r2SCAN+rVV10 run on (Sr, F) co-doped anatase TiO2 (1 Sr_Ti + 2 F_O in 8 f.u.), lowest-energy configuration found, relaxed to zero stress, space group P-42m (remark: not checked against measurements) finished: average length of the bonds to titanium = 1.922 Å, CN_eff(Ti) = 5.6, average length of the bonds to strontium = 2.483 Å, CN_eff(Sr) = 6
PBE0-D3(BJ)//ωB97X-D3(BJ) run on the gas-phase dissociative electron attachment e⁻ + RhCp(NMe3) → Rh(NMe3) + Cp⁻ (remark: not checked against measurements) finished: thermochemical threshold Eth(0 K) = 1.72 eV
PBEsol run on fcc Au, Cr at a substitutional site (remark: this method missed its lab check) finished: ΔE^f (hydrostatic, ΔV/V0 = -1.5%) = -38 meV, ΔE^f (hydrostatic, ΔV/V0 = +1.5%) = 34 meV, change in defect formation energy at -2% biaxial strain in the (111) plane = -42 meV, change in defect formation energy at +2% biaxial strain in the (111) plane = 24 meV, formation energy change ΔE_form (uniaxial stress ∥ [100], -1% strain) = -2 meV, formation energy change ΔE_form (uniaxial stress ∥ [100], +1% strain) = 1 meV
r2SCAN+rVV10 run on vacuum-separated HfO2 (101) slab containing 8 cation planes and constructed from the non-centrosymmetric orthorhombic structure (space group Pca2_1), polar axis c, with 1 × (O²⁻ added on the positive face and O²⁻ taken off on the negative face) per 36 Å² cell (remark: not checked against measurements) finished: average bond distance in metal layer 7 counting from the positively polarised surface = 2.112 Å, average bond distance in metal layer 8 counting from the positively polarised surface = 2.032 Å
B2GP-PLYP-D3(BJ)//ωB97X-D3(BJ) run on the gas-phase dissociative ionization e⁻ + Zr(NH2)(NMe2)2 → Zr(NH2)(NMe2) + NMe2⁺ + 2 e⁻ (remark: not checked against measurements; a ground state's spin is unsure; the ion is taken intact, though it has a lower isomer) finished: thermochemical threshold Eth(0 K) = 12.92 eV
r2SCAN-D4/SMD//B3LYP-D4 with no outer waters and a literature proton hydration energy run on the aqueous equilibrium [Si(C2H4NO2)(OH)4]⁻ + H2O ⇌ [Si(C2H4NO2)(OH)5]²⁻ + H⁺, ligand, in any protonation state: glycinate (remark: the same calculation in ωB97M-V/SMD missed its lab check; the method's mean absolute error on like measurements is 4.0 log units) finished: pK_a at 25 °C = 23.7
RPBE//rev-vdW-DF2 run on elementary step CH3CH2CH3* → CH3CHCH3* + H* at the N/Ti-terminated (100) surface of TiN (remark: not checked against measurements) finished: reaction energy for separately adsorbed reactants and products = 1.31 eV
r2SCAN run on Al3Sc in Pm-3m, one H atom captured by the Al monovacancy (remark: not checked against measurements) finished: common logarithm of the vacancy content per matrix atom that puts half of the H in H–vacancy complexes at 100 °C = -9.3, common logarithm of the vacancy content per matrix atom that puts half of the H in H–vacancy complexes at 400 °C = -5.3, common logarithm of the vacancy content per matrix atom that puts half of the H in H–vacancy complexes at 800 °C = -3.5
r2SCAN+rVV10//rev-vdW-DF2 run on the reaction SiF4* → SiF3* + F* on Ni/Si-terminated NiSi(010) (axes b < a < c) (remark: not checked against measurements) finished: reaction energy for separately adsorbed reactants and products = -0.93 eV
harmonic transition-state theory on optB88-vdW//rev-vdW-DF2 run on Ti(CH3)* decomposition to Ti(CH2)* + H* on the Si termination of C49-TiSi2(021) in the a < c < b cell setting (remark: the same calculation in rev-vdW-DF2 missed its lab check on barriers; the barrier may be too low, as DFT didn't follow the whole path) finished: log10 of the forward rate constant in s⁻¹ at 200 °C = 3.8, log10 of the forward rate constant in s⁻¹ at 300 °C = 5.3, log10 of the forward rate constant in s⁻¹ at 400 °C = 6.4, 300 °C reverse rate constant per site at unit coverages, log10(k/s⁻¹) = 6.1
PBEsol + transition-state theory with r2SCAN vibrations run on YSi in Cmcm, Y on Si's site paired with one Si vacancy (remark: the same calculation in r2SCAN missed its lab check on diffusion in compounds) finished: log10 of the defect diffusion coefficient along the a axis in cm²/s at 300 °C = -32.0
PBEsol run on w-GaN:Y with Y at 8.33% of cation sites, (0001) film, 0% biaxial strain, Ga44Y4N48 SQS cell, homogeneous polarization switching via the h-BN-like structure (remark: not checked against measurements) finished: ferroelectric switching energy barrier = 481.0 meV per formula unit, ΔE between final and initial polarization states, E_final − E_initial, with dopants kept on their original sites = 0.3 meV per formula unit
HSE06 (relaxed in HSE06) run on N_O in amorphous Ga-Zn oxide (Ga:Zn = 1:2), oxygen position formerly bound to one gallium (1.85 Å) and three zinc atoms (1.97, 2.02, 2.12 Å) (remark: a learned potential made the glass; not checked against measurements, and a related check on crystals missed; the RPA puts such levels lower in energy; one site in one model) finished: (+/−) thermodynamic transition level below the conduction band edge = 1.17 eV
RPBE ΔSCF on r2SCAN+rVV10 geometries run on Ir(111) slab with a p(2×2) array of O adatoms in threefold fcc positions (¼ monolayer), C atom (in CH3; bonded to 3 H, and to O of the surface) of reacted SiMe3(NMe2) (split into C4H12NSi (on Ir and O) and CH3 (on O)), adsorbed at a surface density of 0.98 × 10¹⁴ per cm² (remark: not checked against measurements; other products may be lower) finished: C 1s core-electron binding energy shift (ΔCEBE) from C with 3 H and one Si as bonded neighbours in an isolated DMATMS molecule, adsorbate-free work function added = 1.92 eV
r2SCAN run on InGaZnO4 (amorphous), O atom (bonded to 2 In, 1 Ga and 1 Zn; 2.37 Å from the defect) at an O vacancy holding one H (charge -1; as H on metal; the missing O was bonded to 1 In, 2 Ga and 1 Zn; nearest metals Ga at 2.0 Å, Zn at 2.0 Å, Ga at 2.2 Å, In at 2.4 Å and Zn at 3.3 Å) (remark: not checked against measurements; a learned potential made the glass; it may ionize in a larger cell; metals trap two of the electrons, and in HSE06 such forms are almost never as stable as charge +1; without the cell's charged background, about 0.2 eV higher per unit of positive charge; with the core hole its sign may differ) finished: initial-state contribution to the O 1s binding energy shift from the average over O atoms in the defect-free film = 0.14 eV, initial-state O 1s core-level binding energy shift relative to the same atom in the defect-free structure = -0.01 eV
r2SCAN+rVV10//rev-vdW-DF2 run on reaction Ni(CH2CHCH2)(Cp)* → Ni(Cp)* + CH2CHCH2* on Ni-terminated δ-Ni2Si(100) (axes b < a < c) (remark: this method puts whole depositions too far uphill) finished: reaction energy for separately adsorbed reactants and products = -0.34 eV
transition-state theory on r2SCAN+rVV10 run on a-Ta2O5 with an OH site density of 4.7 sites/nm², reaction MoCl5 → MoCl4* + Cl* at a full inhibitor layer of ethanol (bound by EtOH + OH* → C2H5O* + H2O; 4.7 per nm²), less one molecule per cell,, 1.27 nm² surface unit cell, gas-phase pressure of 10 Pa (remark: not checked against measurements; from a constrained structure, not a true saddle; one patch of a glass that a learned potential made; other bonds change too; the product can fall back, so it assumes a further step that takes 1 s; the slab has a lower form; with estimated vibrations) finished: log10 of the net rate per site in s⁻¹ at 250 °C, ignoring competing reactions = -11.9, log10 of the net rate per site in s⁻¹ at 400 °C, ignoring competing reactions = -12.2, log10 of the net rate per site in s⁻¹ at 550 °C, ignoring competing reactions = -12.3
scalar-relativistic Hartree-Fock run on an isolated pair of neutral Cd and Sb atoms, lowest electronic state found, relative to the separate atoms (remark: not checked against measurements) finished: E_int at R = 1.4 Å = 52.25 eV, E_int at R = 1.5 Å = 35.01 eV, E_int at R = 1.6 Å = 23.79 eV, E_int at R = 1.8 Å = 11.38 eV, E_int at R = 2 Å = 5.680 eV, E_int at R = 2.2 Å = 2.738 eV
PBE0-D3(BJ)//ωB97X-D3(BJ) run on gaseous FeH(CO)2, name: dicarbonylhydridoiron (remark: not checked against measurements; a ground state's spin is unsure; a structure keeps a stray imaginary mode) finished: adiabatic IP = 7.45 eV
r2SCAN on HSE06 geometries run on 4H-SiC in P63mc, Al on Si's site, 4H polytype, charge 0, spin 1/2, on the hexagonal site of Si, about C1 symmetry, nucleus: Si with 4 C at 1.85 to 1.90 Å, 1.85 Å from the atom with the most spin, mean of 2 alike (remark: the cell is far too small for this state; sensitive to the k-mesh) finished: ∫(ρ↑ − ρ↓) dV over the atom's Voronoi cell = 0.000 electrons
scalar-relativistic LDA run on an isolated pair of neutral Nb and Ba atoms, lowest electronic state found, relative to the separate atoms (remark: not checked against measurements) finished: E_int at R = 0.35 Å = 8628.0 eV, E_int at R = 0.4 Å = 5933.1 eV, E_int at R = 0.45 Å = 4268.0 eV, E_int at R = 0.5 Å = 3166.7 eV, E_int at R = 0.6 Å = 1808.4 eV, E_int at R = 0.7 Å = 1046.8 eV
r2SCAN run on TaN in P-6m2, mode I cleavage on (11-22), WC prototype, cleavage across a 1.03 Å interplanar gap, each surface terminated by both Ta and N finished: tensile stress across the cleavage plane when rigidly opened by 0.15 Å = 35.5 GPa, tensile stress across the cleavage plane when rigidly opened by 0.3 Å = 53.3 GPa, tensile stress across the cleavage plane when rigidly opened by 0.45 Å = 59.6 GPa, tensile stress across the cleavage plane when rigidly opened by 0.51 Å = 60.0 GPa, tensile stress across the cleavage plane when rigidly opened by 0.6 Å = 59.1 GPa, tensile stress across the cleavage plane when rigidly opened by 0.8 Å = 52.4 GPa
rev-vdW-DF2 with spin-orbit coupling run on bilayer van der Waals heterostructure of HfSe2 on ZrSe2 in the antiparallel AbC BaC configuration, anion positions in capital letters, lowest plane first, strained to remove the lattice mismatch (remark: not checked against measurements; rough, as the gap is nearly or fully closed) finished: theoretical energy gap = 0.11 eV
ωB97X-D3(BJ) run on reactant-complex minimum on the gas-phase potential energy surface for Al(CH3)3 + SiH3NHSiH3 → Al(N(SiH3)2)(CH3)2 + CH4, singlet; second reactant: a molecular model of an imide bridge; surface modeled: silicon nitride finished: ΔS(298 K, 1 bar) relative to separated reactants = -192.5 J/(mol K), Σq_Hirshfeld (atoms of reactant 1) = -0.26 e
r2SCAN run on amorphous In-Ga-Zn oxide (In:Ga:Zn = 4:1:1), In atom (bonded to 6 O; 2.93 Å from the defect) at interstitial H (charge +1; as a hydroxyl; nearest metals Zn at 2.3 Å, In at 2.6 Å, Ga at 2.7 Å, In at 2.7 Å and In at 2.9 Å) (remark: not checked against measurements; a learned potential made the glass; includes a lasting rearrangement of the glass; without the cell's charged background, about 0.2 eV higher per unit of positive charge; with the core hole its sign may differ) finished: initial-state contribution to the In 1s binding energy shift from the average over In atoms in the defect-free film = 0.10 eV, initial-state In 1s core-level binding energy shift relative to the same atom in the defect-free structure = 0.06 eV
ωB97M-V/SMD//B3LYP-D4 run on aqueous-phase scission of the silicon–oxygen bond in Si(OH)3-OSi(OH)F2 (a molecular model for SiO2) by HF, explicit solvation by 3 further H2O, 1 mol dm⁻³ etchant, by an associative mechanism (remark: this method missed its lab check) finished: G(reactant complex) − G(separated reactants) at 25 °C = 9.5 kJ mol⁻¹, G_rel of the 1st TS (Si–F formation with 2-fold H transfer, 25 °C, separated reactants as reference) = 37.0 kJ mol⁻¹, Gibbs energy of the addition intermediate at 25 °C measured from the isolated reactants = 24.4 kJ mol⁻¹, Gibbs energy of the Si–O cleavage/H-transfer transition state TS2 at 25 °C relative to the reactants at infinite separation = 32.7 kJ mol⁻¹, relative Gibbs energy of the post-reaction complex (25 °C, separated reactants as zero) = 0.8 kJ mol⁻¹
CCSD(T)//ωB97X-D3(BJ) run on gas-phase dissociative ionization e⁻ + SnMe2Cl2 → SnMe2Cl + Cl⁺ + 2 e⁻ (remark: not checked against measurements) finished: thermochemical threshold Eth(0 K) = 16.97 eV
B2GP-PLYP-D3(BJ)//ωB97X-D3(BJ) run on gas-phase dissociation SiHMe2Cl → SiMe2Cl + H (remark: not checked against measurements) finished: D_0 = 3.88 eV
r2SCAN molecular dynamics run on (100) face of silicon, 2×1 reconstructed and covered with one hydrogen per dimer atom, after 3.4 hydrogen atoms per square nanometer are swapped for fluorine, recoil ejection of SiF from the surface, one run with SiF recoiling as a unit at an initial 8.689 eV along the outward normal, bound to the surface by 3 Si–Si bonds, its Si starting 1.51 Å below the uppermost atom, 1.18 nm² supercell at 0 K finished: height gain of the SiF after 101.8 fs = 3.51 Å, height gain of the SiF after 128.8 fs = 4.01 Å, height gain of the SiF after 160.3 fs = 4.51 Å
RPBE//rev-vdW-DF2 run on the reaction CCHCHO* → CCHCO* + H* on Cu(111) finished: ETS − EIS, with the adsorbed reactant as initial state = 1.24 eV
r2SCAN with HSE06 band edges + a polaron self-interaction correction run on ferroelectric LiTaO3 in R3c, H on O's site (remark: such peaks were too low in GaN; this method missed its lab check on levels) finished: emission peak energy for radiative hole capture in charge state 0 = 3.88 eV
r2SCAN run on a-InGaZnO (In:Ga:Zn = 4:2:3), O atom (bonded to 2 Ga and 1 Zn; 3.93 Å from the defect) at interstitial H (charge -1; as a hydroxyl; nearest metals Ga at 2.4 Å, Zn at 2.6 Å, Zn at 2.8 Å, In at 2.9 Å and Ga at 3.0 Å) (remark: not checked against measurements; a learned potential made the glass; metals trap two of the electrons, and in HSE06 such forms are almost never as stable as charge +1; without the cell's charged background, about 0.2 eV higher per unit of positive charge; with the core hole its sign may differ) finished: initial-state contribution to the O 1s binding energy shift from the average over O atoms in the defect-free film = -0.19 eV, initial-state O 1s core-level binding energy shift relative to the same atom in the defect-free structure = -0.07 eV